Calculated properties

- beta-Ga₂O₃ (C2/m), vanadium dopant on a Ga site, charge 0, spin 1, on the Ga site with 6 O at a mean 2.00 Å, about Cs symmetry, nucleus: Ga with 6 O at 1.94 to 2.08 Å, 3.05 Å from the atom with the most spin, mean of 2 alike: DD-PBE0 on HSE06 geometries (remark: the isotropic part lacks core polarization) isotropic hyperfine parameter a(⁶⁹Ga) 41.3 MHz, anisotropic part (A∥ − a_iso)/2 of the ⁶⁹Ga hyperfine interaction 0.99 MHz
- wurtzite GaN, Liᵢ–Cd_{Ga} center, charge +1, spin 1/2, about Cs symmetry, nucleus: Ga with 4 N at 1.94 to 1.95 Å, 1.95 Å from the atom with the most spin: r2SCAN on HSE06 geometries (remark: the isotropic part lacks core polarization; in a test radical the isotropic part was over 25% off the all-electron value) isotropic hyperfine parameter a(⁶⁹Ga) -61.2 MHz, anisotropic part (A∥ − a_iso)/2 of the ⁶⁹Ga hyperfine interaction 1.44 MHz